Simulation summary

PBE0-D3(BJ)/SMD//B3LYP-D4 with no outer waters run on [Cu(H2O)6]²⁺ + CH5N ⇌ [Cu(CH5N)(H2O)5]²⁺ + H2O in water, ligand, in any protonation state: methylamine (remark: the same calculation in ωB97M-V/SMD missed its lab check; the method's mean absolute error on like measurements is 8.8 log units) finished: lg K for complex formation at 25 °C = 8.1